Computed values

[SevenNet-0 (machine-learned potential)] ZrSi5C6 (space group P3m1): minimum optical phonon frequency ω_min at the Γ point (imaginary modes negative) = 63.51 cm^-1